At the HSE06@PBE level, a freestanding sheet of ordered In0.75Ga0.25Se (space group Cm, monoclinic) (2-layer slab) (remark: doubtful) shows an E_vac − E_CBM of 4.23 eV.
According to LDA+SOC, the ordered GaP0.5As0.5 (11-20) surface (space group P3m1, trigonal) (7.8 Å thick layer) has an ionization potential (IP) of 5.49 eV.